Calculated properties

YNi3AlTl (Imma) was studied in r2SCAN, where its mean interatomic distance between thallium and its 8 nearest neighbouring atoms equals 2.672 Å.